First-principles data

Calculations on Pt4SiPb3 (Pm) with WC (remark: doubtful: it includes the strain energy of another functional's geometry) yield a formation energy of -0.26 eV per atom.